DFT results

Al6GaZn [P4/mmm, tetragonal] / r²SCAN / ρλ along the worst axis 6.53 ×10⁻¹⁶ Ω m²
La2Ge2Bi [P4/mbm] / r2SCAN+rVV10 / ρλ along the worst axis 33.7 ×10⁻¹⁶ Ω m²